DFT results

- MoO2Br2* → MoO2Br* + Br* on I-precovered, Si-terminated tetragonal MoSi2(112) (5.6 I/nm²), 1.24 nm² cell: harmonic transition-state theory on optB88-vdW//rev-vdW-DF2 (remark: the same calculation in rev-vdW-DF2 missed its lab check on clean surfaces' barriers; the surface itself rearranges; the layer rearranges into a higher form than its reference, and a lower one may exist; the search may have missed a lower arrangement of the layer; may be too fast, as any rise to the separated fragments isn't counted) log10 of the forward rate constant in s⁻¹ (200 °C) -0.4, log10 of the forward rate constant in s⁻¹ (300 °C) 1.9, log10 of the forward rate constant in s⁻¹ (400 °C) 3.5, log10 of the reaction probability per collision from the gas (300 °C, if the layer doesn't block it) 0.0
- decomposition of adsorbed SiOC(CH3)(CHC(CH3)(O)) to adsorbed acetylacetonate and adsorbed atomic silicon on the (100) surface of rhodium, acac: acetylacetonate: harmonic transition-state theory on r²SCAN+rVV10//rev-vdW-DF2 (remark: the same calculation in rev-vdW-DF2 missed its lab check on barriers; the barrier may be too low, as DFT didn't follow the whole path) log10 of the forward rate constant in s⁻¹ (200 °C) 6.9, log10 of the forward rate constant in s⁻¹ (300 °C) 7.9, log10 of the forward rate constant in s⁻¹ (400 °C) 8.7, log10 of the backward rate constant in s⁻¹ (300 °C, per site at unit coverages) 5.7
- Al(CH3)3* + RuCl2(CO)3* → Al(CH3)3Cl* + RuCl(CO)3* on RuAl(110) (Al/Ru termination): harmonic transition-state theory on RPBE//rev-vdW-DF2 (remark: only an estimate, as no saddle converged) log10 of the forward rate constant in s⁻¹ (200 °C, per site at unit coverages) -23.5, log10 of the forward rate constant in s⁻¹ (300 °C, per site at unit coverages) -17.0, log10 of the forward rate constant in s⁻¹ (400 °C, per site at unit coverages) -12.4, log10 of the backward rate constant in s⁻¹ (300 °C, per site at unit coverages) -15.5
- reaction Hf(CH3)2Cp2* → Hf(cyclo[CCHCHCHCH])(CH3)2(Cp)* + H* on Hf/N-terminated HfN(100): harmonic transition-state theory on optB88-vdW//rev-vdW-DF2 (remark: the same calculation in rev-vdW-DF2 missed its lab check on barriers; an adsorbed state has a lower form, perhaps behind a barrier; the saddle has no imaginary mode on a rigid slab) log10 of the forward rate constant in s⁻¹ (200 °C) 6.2, log10 of the forward rate constant in s⁻¹ (300 °C) 7.1, log10 of the forward rate constant in s⁻¹ (400 °C) 7.7
- reaction Al(N(CH3)2)2(iPr-amd)* → Al(N(CH3)2)2* + iPr-amd* on Al-terminated NiAl(100), iPr-amd: N,N'-diisopropylacetamidinate: harmonic transition-state theory on r²SCAN+rVV10//rev-vdW-DF2 (remark: the same calculation in rev-vdW-DF2 missed its lab check on barriers) log10 of the forward rate constant in s⁻¹ (200 °C) 3.9, log10 of the forward rate constant in s⁻¹ (300 °C) 5.5, log10 of the forward rate constant in s⁻¹ (400 °C) 6.7, log10 of the backward rate constant in s⁻¹ (300 °C, per site at unit coverages) -4.4, log10 of the reaction probability per collision from the gas (300 °C) 0.0
- O abstraction from HCOOH* to give CHOH* and O* on Mo(321) bearing 1.2 PhEt per nm², 1.67 nm² cell, PhEt: ethylbenzene: harmonic transition-state theory on RPBE//rev-vdW-DF2 log10 of the forward rate constant in s⁻¹ (200 °C) 8.9, log10 of the forward rate constant in s⁻¹ (300 °C) 9.6, log10 of the forward rate constant in s⁻¹ (400 °C) 10.1, log10 of the backward rate constant in s⁻¹ (300 °C, per site at unit coverages) -2.0
- reaction Ru(C2H5)Cp(CO)* → Ru(C2H5)(Cp)* + CO* on Ru(10-15): harmonic transition-state theory on RPBE//rev-vdW-DF2 (remark: an adsorbate's ring lies on the surface, and has nearly left its metal) log10 of the forward rate constant in s⁻¹ (200 °C) 12.0, log10 of the forward rate constant in s⁻¹ (300 °C) 12.0, log10 of the forward rate constant in s⁻¹ (400 °C) 12.1, log10 of the backward rate constant in s⁻¹ (300 °C, per site at unit coverages) 13.1
- RuF5* dissociating into RuF4* and F* on Ru/Si-terminated RuSi (CsCl type) (110) precovered with 3.1 N(CH3)2 per square nanometre, 0.97 nm² cell: harmonic transition-state theory on r²SCAN+rVV10//rev-vdW-DF2 (remark: the same calculation in rev-vdW-DF2 missed its lab check on clean surfaces' barriers; an adsorbed state may be short-lived; the saddle has no imaginary mode on a rigid slab; may be too fast, as any rise to the separated fragments isn't counted) log10 of the forward rate constant in s⁻¹ (200 °C) 11.6, log10 of the forward rate constant in s⁻¹ (300 °C) 11.8, log10 of the forward rate constant in s⁻¹ (400 °C) 12.0
- CH2CC* → CHCC* + H* on Al/Cu-terminated θ-CuAl2(101): harmonic transition-state theory on RPBE//rev-vdW-DF2 (remark: the surface itself rearranges; the barrier may be far too high, as the path may not begin at the reactant's lowest pose) log10 of the forward rate constant in s⁻¹ (200 °C) 0.9, log10 of the forward rate constant in s⁻¹ (300 °C) 3.1, log10 of the forward rate constant in s⁻¹ (400 °C) 4.7, log10 of the backward rate constant in s⁻¹ (300 °C, per site at unit coverages) 5.2
- reaction Si3H8* → SiH3SiH2* + SiH3* on Si-terminated C54-TiSi2(111) precovered with 3.9 (Cp) per nm², 1.82 nm² cell: harmonic transition-state theory on RPBE//rev-vdW-DF2 (remark: it may split as it lands; the layer has a lower arrangement that the search missed; the saddle has no imaginary mode on a rigid slab; the layer rearranges into a higher form than its reference, and a lower one may exist; DFT didn't follow the whole path; the reactant is unbound in this method, so this means little) log10 of the forward rate constant in s⁻¹ (200 °C) -27.7, log10 of the forward rate constant in s⁻¹ (300 °C) -21.2, log10 of the forward rate constant in s⁻¹ (400 °C) -16.6
- Co(CH3CH(CH3)NC(CH2)NCH(CH3)CH3)* dissociating to Co* + CH3CH(CH3)NC(CH2)NCH(CH3)CH3* on CoSi2(110) terminated by both Co and Si: harmonic transition-state theory on RPBE//rev-vdW-DF2 (remark: the saddle has no imaginary mode on a rigid slab; the barrier may be too low, as DFT didn't follow the whole path) log10 of the forward rate constant in s⁻¹ (200 °C) 7.8, log10 of the forward rate constant in s⁻¹ (300 °C) 8.7, log10 of the forward rate constant in s⁻¹ (400 °C) 9.4, log10 of the backward rate constant in s⁻¹ (300 °C, per site at unit coverages) 5.2
- AlH(CH3)2Cl* → AlH(CH3)Cl* + CH3* on Al-terminated Ni2Al3(10-11): harmonic transition-state theory on RPBE//rev-vdW-DF2 log10 of the forward rate constant in s⁻¹ (200 °C) 7.1, log10 of the forward rate constant in s⁻¹ (300 °C) 7.9, log10 of the forward rate constant in s⁻¹ (400 °C) 8.4, log10 of the backward rate constant in s⁻¹ (300 °C, per site at unit coverages) 3.2
- surface step CH2CHCCCHCHC* + O* → CHCHCCCHCHC* + OH* on the (100) face of iridium: harmonic transition-state theory on r²SCAN+rVV10//rev-vdW-DF2 (remark: the same calculation in rev-vdW-DF2 missed its lab check on barriers) log10 of the forward rate constant in s⁻¹ (200 °C, per site at unit coverages) 1.8, log10 of the forward rate constant in s⁻¹ (300 °C, per site at unit coverages) 3.8, log10 of the forward rate constant in s⁻¹ (400 °C, per site at unit coverages) 5.1, log10 of the backward rate constant in s⁻¹ (300 °C, per site at unit coverages) 0.1
- the reaction Hf(CH3O)(MeCp)2* → Hf(MeCp)2* + CH3O* on Si-terminated HfSi(210) (axes b < c < a): harmonic transition-state theory on rev-vdW-DF2 (remark: this method missed its lab check on barriers) log10 of the forward rate constant in s⁻¹ (200 °C) 0.6, log10 of the forward rate constant in s⁻¹ (300 °C) 2.8, log10 of the forward rate constant in s⁻¹ (400 °C) 4.4, log10 of the backward rate constant in s⁻¹ (300 °C, per site at unit coverages) 8.4
- formation of TiCl3* and CH3* from Ti(CH3)Cl3* on the Al-terminated (110) face of Al3Ti precoated with aluminum at 17.1 at./nm², 1.4 nm² cell: harmonic transition-state theory on RPBE//rev-vdW-DF2 (remark: the path may rise further; only an estimate, as no saddle converged; may be too fast, as any rise to the separated fragments isn't counted; the reactant is unbound in this method, so this means little) log10 of the forward rate constant in s⁻¹ (200 °C) 9.0, log10 of the forward rate constant in s⁻¹ (300 °C) 9.5, log10 of the forward rate constant in s⁻¹ (400 °C) 9.9